{"formula": "CdZnTe2", "sg": "P3m1", "xc": "PBE", "Debye temperature from elastic constants [K]": 173.9}
{"formula": "Ge11Si", "sg": "Cm", "xc": "Tersoff (force field)", "Debye temperature from elastic constants [K]": 392.3}